the In₀.₁₂₅Ga₀.₈₇₅N–AlN heterointerface, coherently strained to (0001)-oriented Al₀.₃₁₂₅Ga₀.₆₈₇₅N was studied in HSE06 with spin–orbit coupling, where its electron barrier from the first layer into the second equals 1.75 eV, its theoretical first layer's gap equals 2.74 eV and its theoretical second layer's gap equals 5.25 eV. Within r²SCAN+rVV10, a P4₂/mnm ZnSb₂O₆ (100)/P4₂/mnm MgSb₂O₆ (100) junction is found to have a work of separation of 3.27 J/m², a shortest distance across of 1.99 Å and an interface dipole of -0.0622 eV. Within r²SCAN+rVV10 with HSE06 band edges, I4/mmm MoSi2(101) on R-3m B6O(10-11) (remark: this method failed a lab check: a barrier's change between two metals on one substrate) is found to have an electron barrier of 1.64 eV and a hole barrier of 1.16 eV. cubic dititanium carbide (temperature: 300) was studied in Boltzmann equation in PET-MAD, on a structure that the potential relaxed and DFT didn't (remark: without scattering by electrons; metallic, and in good metals electrons carry most of the heat; the lattice part leaves out scattering by electrons, so may be too high), where its lattice thermal conductivity along b at 300 K by the Boltzmann equation in a learned potential equals 28.12 W/(m K) and its lattice thermal conductivity along c at 300 K by the Boltzmann equation in a learned potential equals 28.12 W/(m K). Within r²SCAN+rVV10, a Pnma Sb₂Se₃ (100)/P6₃/mmc LaSeF (101̄0) junction is found to have a work of separation of 0.200 J/m², a shortest distance across of 2.64 Å and an interface dipole of -0.127 eV. Ta (110) on top of HfN (001) (rock salt type) was studied in r²SCAN+rVV10, where its work of separation equals 3.31 J/m², its work of adhesion (at most twice the metal's surface energy) equals 3.31 J/m², its contact angle equals 81.0 degrees and its spacing equals 2.23 Å. Within r²SCAN+rVV10 with HSE06 band edges, Pa3̄ CuS₂ (100) on a Fm3̄m LiH (100) substrate (remark: this method failed a lab check: a barrier's change between two metals on one substrate) is found to have an electron barrier of 3.50 eV and a hole barrier of 0.464 eV. a Pm3̄m Na₃OCl (100)/Pnna GeAsSe (001) junction was studied in r²SCAN+rVV10, where its work of separation equals 0.366 J/m², its shortest distance across equals 2.61 Å and its interface dipole equals -0.757 eV.